DFT results

Compound	Symmetry	Theory	Enthalpy of mixing ΔH_mix from the Cm end members Al₂TaNbO₈ and Sc₂TaNbO₈ [meV/atom]
ScAlTaNbO₈	No. 8	LDA	29.54